We ran r²SCAN+rVV10 on Hf0.5Zr0.5O2:Eu (6.25 cat%) in the monoclinic P21/c phase with compensating V_O on 1.56% of sites (zero stress, one Hf15Zr15Eu2O63 special quasirandom structure (SQS)) and found that its effective coordination number of Eu is 6.8, its mean bond length of Eu is 2.306 Å, its effective coordination number of Hf is 6.6, its mean bond length of Hf is 2.127 Å, its effective coordination number of Zr is 6.6 and its mean bond length of Zr is 2.136 Å.